Calculated properties

* Al₂C₆Ta₇Ti [P3m1]: r²SCAN+rVV10 (remark: doubtful: it includes the strain energy of another functional's geometry) formation enthalpy -0.74 eV atom⁻¹